Formula	Symmetry	System	Method	Remark	Result	expt.
cubic SnFeIr<sub>2</sub>	Fm-3m, No. 225	-	DFT (LDA)	-	near-Fermi-level density of states (DOS, window half-width ≈ 0.2 eV) 1.460 states/eV per atom; mean Fermi speed 1.726 10⁵ m/s; electron spin polarization in an energy window around E<sub>F</sub> -72.75 %; highest spin magnetic moment among all atomic sites 2.760 μ_B	-
monoclinic PtZrSb<sub>2</sub>Cl<sub>2</sub>	P2/m, No. 10	-	DFT-PBE	-	formation energy from the elements -0.38 eV/atom	-
cubic PtS<sub>2</sub>	Pa-3, No. 205	-	rVV10	-	isotropic aggregate V<sub>S</sub> 2.263 km s⁻¹; Debye temperature from elastic constants 290.6 K	-
Sr2HfRuO6	I4/m	-	DFT-PBEsol	-	mean atomic volume 12.7 Å³/atom	-
trigonal Ga<sub>2</sub>Al<sub>3</sub>YN<sub>6</sub>	P3m1, No. 156	-2.4% biaxial strain parallel to (0001)	DFT-HSE06	-	calculated min. direct gap 1.814 eV	-
tetragonal Au<sub>4</sub>BN<sub>2</sub>Cl	P4/mmm, No. 123	-	DFT-PBEsol	-	lowest Γ-point phonon frequency excluding acoustic modes (imaginary reported as negative) -44.74 cm-1	-
InGa5As3Sb3	Cm	-	DFT-PBEsol	-	formation energy from the elements -0.16 eV/atom	-
tetragonal Ni<sub>2</sub>CoSi<sub>6</sub>	I4/mmm, No. 139	-	PET-OMat-S (machine-learned potential)	-	mean atomic volume 13.0 Å³/atom	-
Pd2Ge	P63/mmc	at 4.5 GPa	DFT-r2SCAN	-	mean atomic volume 14.6 Å³/atom	-
cubic Ga<sub>6</sub>FeY<sub>4</sub>Ge<sub>6</sub>	Im-3m, No. 229	-	DFT-PBE	-	cell length a 8.621 angstrom	-
monoclinic GeSi<sub>2</sub>N<sub>4</sub>	Pm, No. 6	+1% (100) biaxial strain, out-of-plane dimension fixed	DFT-PBEsol	-	hole effective mass (harmonic mean over directions) 1.137 m₀; half-trace of the in-plane stress tensor (compression negative) 5.087 GPa	-
Pd8Pb3Si	P-6m2	at 12 GPa	SCAN	-	near-Fermi-level density of states (DOS, window half-width ≈ 0.4 eV) 0.405 states/eV per atom	-
GeSi2O6	C222	-	DFT-PBE	-	cell length a 5.197 angstrom; lattice parameter b 9.141 angstrom; cell parameter along the c axis 5.725 angstrom; D<sub>calc</sub> 2.745 g/cm³; mean distance to the closest neighbouring atom 1.648 angstrom	-
orthorhombic TiO<sub>2</sub>	Pnma, No. 62	[100], [010] shear strain component = +2.25%	PBEsol+U	-	hole effective mass (harmonic mean over directions) 3.024 m₀	unstrained TiO2 (anatase, I41/amd): hole mass 0.8 m_e
monoclinic ordered PbZr<sub>0.5</sub>Ti<sub>0.5</sub>O<sub>3</sub>	Cm, No. 8	-	DFT-PBEsol	-	shortest Pb–X distance (X any atom) 2.379 angstrom	-
rhombohedral AlCr<sub>2</sub>VO<sub>6</sub>	R3, No. 146	-	SevenNet-0+D3(BJ) (machine-learned potential)	not the ground state	compression modulus 203 GPa	-
monoclinic InGaYN<sub>3</sub>	Cm, No. 8	-	GW (G₀W₀@PBE)	-	calculated min. direct gap 2.729 eV	-
Zr3Cl4F2	-	sheet, -0.75% uniaxial strain in its plane, at right angles to a shortest lattice vector	PW91	doubtful	m<sub>e</sub>* 1.05 m₀	-
tetragonal Ni<sub>3</sub>PtSi<sub>8</sub>	P4/mmm, No. 123	-	DFT-PBE	-	formation energy from the elements -0.35 eV/atom	-
ordered WSe<sub>1.5</sub>Te<sub>0.5</sub>	-	freestanding sheet	r2SCAN+SOC	-	hole effective mass (harmonic mean over directions) 0.338 m₀	-
orthorhombic ZnCdMgO<sub>3</sub>	Imm2, No. 44	-	DFT-PBE	-	compression modulus 111 GPa	-
tetragonal PdPtNi<sub>2</sub>	I4/mmm, No. 139	-	EAM (force field)	-	mean atomic volume 12.8 Å³/atom	-
monoclinic ordered Ga<sub>0.2</sub>Al<sub>0.8</sub>Sb	Cm, No. 8	-2.4% biaxial strain parallel to (100)	DFT-PBE	-	cell length a 14.63 angstrom; lattice parameter b 4.305 angstrom; cell parameter along the c axis 10.53 angstrom; D<sub>calc</sub> 4.466 g/cm³; mean distance to the closest neighbouring atom 2.655 angstrom; shortest bond length from Sb to its first coordination sphere 2.650 angstrom	-
rhombohedral Pt<sub>2</sub>La<sub>3</sub>	R-3, No. 148	-	DFT-PBEsol	-	mean atomic volume 26.7 Å³/atom	-